formula & symmetry & system & functional & remark & initial-state Mo 3d core-level shift (CLS) in binding energy vs. pristine bulk, mean over 2 atoms 1.8 Å from the defect centre [eV] & initial-state ΔBE(Mo 3d) vs. defect-free crystal (single atom at r = 1.9 Å from defect center) [eV] & initial-state S 2p core-level shift (CLS) in binding energy vs. pristine bulk, mean over 11 atoms 3.5 Å from the defect centre [eV] \\
\hline
2H-MoS2 & P63/mmc & C on S's site next to C on S's site, 2H polytype, at the measured lattice, charge -2 & r2SCAN & such values missed their lab check, which had only other elements & -1.28 & -1.28 & -0.93 \\